Q: What does r2SCAN+rVV10 give for C12H15ClO3S (No. 5)?
A: The electron occupation of the 2p subshell per carbon atom is 2.8, the occupied C 2p band centre relative to the VBM is -4.90 eV, the electron occupation of the 1s subshell per hydrogen atom is 0.7, the occupied H 1s band centre relative to the VBM is -5.45 eV, the electron occupation of the 2p subshell per oxygen atom is 4.6 and the occupied O 2p band centre relative to the VBM is -3.44 eV.

Q: What does r2SCAN+rVV10 give for Au2Se (No. 129)?
A: The electric field gradient Vzz at Se is 6.11 ×10²¹ V/m² and the asymmetry parameter of the electric field gradient at Se is 0.00.

Q: What does r2SCAN+rVV10 shifted to the HSE06 gap give for C12H44Cl12In2N6O4 (No. 2)?
A: The principal index of refraction at λ = 589 nm with vibration direction 40° from c is 1.66, the refractive index at 589 nm in a direction 35° from the a axis is 1.66 and the real part of the refractive index at 589 nm with the electric field 26° off the b axis is 1.67.

Task: estimate the r2SCAN+U+rVV10 result for MnCl2 (No. 164).
Answer: in-plane electron effective mass m*ab 1.2 mₑ

Q: What does r2SCAN+rVV10 give for C10H15NO (No. 4)?
A: The nearest-neighbour bond length d(H–O) is 1.00 Å, the nearest-neighbour bond length d(C–H) is 1.08 Å, the dNN(C–C) is 1.21 Å and the nearest-neighbour bond length d(C–N) is 1.47 Å.

Task: estimate the DFT-r2SCAN result for Na3Ag3ZnF8 (No. 166).
Answer: nearest-neighbour bond length d(Zn–F) 2.04 Å, nearest-neighbour bond length d(Na–F) 2.25 Å and nearest-neighbour bond length d(Ag–F) 2.48 Å

Q: What does r2SCAN shifted to the HSE06 gap give for AgAu2O4 (I41/a)?
A: The theoretical onset–gap separation (E_onset − E_gap) is 0.34 eV, the threshold energy for direct absorption of 10 per micrometer is 2.00 eV, the α at 589 nm (direct transitions only) is 35 per μm and the η_max of an ideal 0.5 μm thick solar cell (direct transitions only) is 23.0 %.

Task: estimate the DFT-r2SCAN result for Pd8Pt2Bi (No. 12).
Answer: elastic tensor component C44 66.9 GPa, elastic tensor component C55 27.4 GPa, elastic tensor component C66 56.1 GPa, elastic tensor component C15 -16.7 GPa, elastic tensor component C25 -8.3 GPa and elastic tensor component C35 20.8 GPa

Task: estimate the DFT-r2SCAN result for Ni3Rh3Ga2 (No. 47).
Answer: DOS at the Fermi level 0.67 per eV per atom

Task: estimate the DFT-r2SCAN result for pyrite-type PtO2.
Answer: elastic tensor component C11 431 GPa, elastic tensor component C12 218 GPa and elastic tensor component C44 183 GPa

Task: estimate the r2SCAN+U+rVV10 result for CsCoCl3 (No. 194).
Answer: mean Co spin magnetic moment including the spin polarization it induces 3 Bohr magnetons

Task: estimate the r2SCAN+rVV10 result for Pb5SeS4 (No. 12).
Answer: E_above_hull 3 meV atom⁻¹, cohesive energy 3.72 eV per atom, density 7.72 g/cc and formation energy E_f calculated with spin–orbit coupling (SOC) -0.551 eV per atom

Task: estimate the DFT-r2SCAN result for TmScO2Se (No. 11).
Answer: mean Bader atomic volume of thulium 13.2 Å3, mean Bader atomic volume of scandium 9.7 Å3, mean Bader atomic volume of oxygen 12.8 Å3 and mean Bader atomic volume of selenium 34.5 Å3

Task: estimate the r2SCAN+rVV10 result for In3SnSe4 (No. 139).
Answer: density of states at the Fermi level with spin-orbit coupling 0.42 per eV per atom

Task: estimate the r2SCAN+rVV10 result for C16H13NO3S2 (No. 4).
Answer: effective hole mass parallel to b 1.8 mₑ

Q: What does r2SCAN+rVV10 give for Tl3Mg2SnCl9 (No. 164)?
A: The electron occupation of the 6s subshell per thallium atom is 2.0, the occupied Tl 6s band centre relative to the VBM is -4.03 eV, the electron occupation of the 6p subshell per thallium atom is 0.6, the electron occupation of the 5s subshell per tin atom is 1.9, the occupied Sn 5s band centre relative to the VBM is -4.17 eV and the electron occupation of the 5p subshell per tin atom is 1.3.